First-principles data

We ran r²SCAN+SOC on In₇Sn₅ (Pmm2, #25) and found that its density of states within about 0.4 eV of the Fermi level is 0.429 states/eV per atom.